Calculated properties

Q: What does GGA-PBEsol give for Ag substituting for Al at the Σ3 (111)[1-10] symmetric tilt grain boundary in CsCl-type IrAl (one solute atom per 0.62 nm²) (remark: not checked against measurements; the fracture surfaces are metastable)?
A: The change in Griffith work of interfacial separation per solute atom (Rice-Wang, negative if embrittling), solute at the energetically preferred site on either fracture surface is 0.09 eV.

Q: What does GGA-PBEsol give for Ru on the Si site at the (114)[1-10] symmetric tilt grain boundary in C11b WSi2 (area per solute atom of 0.82 nm²) (remark: not checked against measurements; the fracture surfaces are metastable)?
A: The change in Griffith work of interfacial separation per solute atom (Rice-Wang, negative if embrittling), solute at the energetically preferred site on either fracture surface is 1.08 eV.

Q: What does RPBE give for zirconium at the Σ7 (111) twist boundary in face-centered cubic copper (area per solute atom of 1.16 nm²) (remark: only its sign in r2SCAN was checked against measurements)?
A: The change in Griffith work of interfacial separation per solute atom (Rice-Wang, negative if embrittling), solute at the energetically preferred site on either fracture surface is 0.46 eV.

Task: estimate the GGA-PBEsol result for Se segregated at the Σ5 (210)[001] symmetric tilt grain boundary in bcc Mo (area per solute atom of 0.89 nm²) (remark: only its sign in r2SCAN was checked against measurements).
Answer: Rice-Wang strengthening energy per solute atom (positive = strengthening, negative = embrittling), solute left at its as-cleaved site -2.43 eV

Q: What does GGA-PBEsol give for Zr-for-Rh substitution at the Σ5 (310)[001] symmetric tilt grain boundary in RhAl of CsCl type (area per solute atom of 0.84 nm²) (remark: not checked against measurements)?
A: The change in Griffith work of interfacial separation per solute atom (Rice-Wang, negative if embrittling), solute at the energetically preferred site on either fracture surface is -0.37 eV.

Task: estimate the r²SCAN result for Zn at the Cu(111)/B1-TaN(111) CSL interface (Ta termination) (Γ = 1/0.72 atoms/nm², 13:9 interface supercell, twisted by 13.9°, TaN lattice strained -2.3% and -2.3%) (remark: this method missed its lab check; an idealized interface, with no sites tried inside the TaN; the partner has distorted; the conductor would break within itself first).
Answer: Rice-Wang change in cleavage work per impurity atom (negative when embrittling), impurity left on the TaN side of the cleaved interface -0.21 eV and change in Griffith work of interfacial separation due to the solute, per unit area, solute on the TaN free surface after cleavage -0.05 J/m2

Q: What does GGA-PBEsol give for S at the Ru(0001)/N-terminated wurtzite AlN(000-1) coincidence interface (Γ = 1/0.76 atoms/nm², 4:3 interface supercell, twisted by 30°, AlN lattice strained 0.5% and 0.5%) (remark: the same calculation in r2SCAN missed its lab check; an idealized interface, with no sites tried inside the AlN)?
A: The Rice-Wang strengthening energy per solute atom (positive = strengthening, negative = embrittling), solute remaining on the Ru surface is -2.33 eV.

Task: estimate the RPBE result for F at the Cu(111)/C-terminated 3C-SiC(-1-1-1) coincidence interface (Γ = 1/0.72 atoms/nm², 13:9 interface supercell, twisted by 13.9°, SiC lattice strained -1.4% and -1.4%) (remark: the same calculation in r2SCAN missed its lab check; an idealized interface, with no sites tried inside the SiC; includes a transfer of charge that parted faces wouldn't have).
Answer: Rice-Wang change in cleavage work per impurity atom (negative when embrittling), impurity left on the SiC side of the cleaved interface -2.03 eV

Task: estimate the r²SCAN result for hcp Ru Σ7 (0001) twist grain boundary containing Ge (area per solute atom of 1.33 nm²) (remark: only its sign was checked against measurements).
Answer: change in Griffith work of interfacial separation per solute atom (Rice-Wang, negative if embrittling), solute at the energetically preferred site on either fracture surface -1.01 eV and ΔW_sep per unit area with the solute on its preferred fracture surface, at the most stable site -0.12 J/m2

Task: estimate the r²SCAN result for interstitial B at the coincidence interface of Pnma NiSi(010) with Ta-terminated WC-type TaN(0001) (Γ = 1/1.42 atoms/nm², 5:19 interface supercell, twisted by 7.4°, TaN lattice strained 3.5% and -3%) (remark: this method missed its lab check; an idealized interface, with no sites tried inside the TaN; the host has moments that may be an artifact; the conductor would break within itself first).
Answer: Rice-Wang change in cleavage work per impurity atom (negative when embrittling), impurity left on the TaN side of the cleaved interface -0.09 eV and change in Griffith work of interfacial separation due to the solute, per unit area, solute on the TaN free surface after cleavage -0.01 J/m2

Task: estimate the RPBE result for Ti replacing Ni at the Σ11 (113)[1-10] STGB in fluorite-structure NiSi2 (area per solute atom of 0.72 nm²) (remark: not checked against measurements; the cut leaves faces that lie above the crystal's plain ones).
Answer: Rice-Wang strengthening energy per solute atom (positive = strengthening, negative = embrittling), solute left at its as-cleaved site 0.16 eV

Task: estimate the RPBE result for F at the coincidence interface of Cu(001) with TiN(001) (one solute atom per 0.83 nm², matched at 13:9 surface cells, rotated by 33.7°, TiN strained by 1.5% and 1.5%) (remark: the same calculation in r2SCAN missed its lab check; an idealized interface, with no sites tried inside the TiN).
Answer: Rice-Wang change in cleavage work per impurity atom (negative when embrittling), impurity left on the TiN side of the cleaved interface -1.68 eV